Computed values

According to r2SCAN meta-GGA, A-type lutetium sesquioxide (P3̄m1) has a lattice constant a of 3.566 Å, a lattice constant c of 5.757 Å, a density of 10.42 g/cm³, a mean distance to the nearest neighbour of 2.218 Å and a mean distance from Lu to its 7 nearest neighbours of 2.321 Å. Measurements on Lu2O3 (bcc, Ia-3) find a density of 9.42 g/cm³.